Simulation summary

r²SCAN+rVV10 predicts that an unsupported (001) nanosheet comprising 6 cationic layers of m-Hf0.5Zr0.5O2 (P21/c) (2×1 cell with Hf and Zr in alternating planes, unpassivated surfaces, 2 Nd replacing Hf and 1 O vacancy per 53-Å² cell, dopants centrally placed) (remark: not checked against measurements) has an avg. effective CN of Nd of 7.0, a mean Nd bond distance of 2.410 Å, an average Bader charge on the neodymium atoms of 2.17 e, a shortest interatomic distance d(Nd–Nd) of 4.79 Å, a distance from the O vacancy to the nearest Nd atom of 2.23 Å and a mean Δ(bond vector) far from dopants of 0.11 Å.